First-principles data

| crystal | symmetry | system | functional | remark | E_b of interstitial B to the vacancy (no ZPE, E_b > 0 for attraction) [eV] | B–vacancy binding energy (relative to interstitial B, positive for attraction, with r2SCAN ZPE correction) [eV] |
|---|---|---|---|---|---|---|
| ZrC | Fm-3m | B trapped at a vacancy of C, B next to 6 Zr | RPBE on rescaled r²SCAN geometries | not checked against measurements | 2.19 | 2.22 |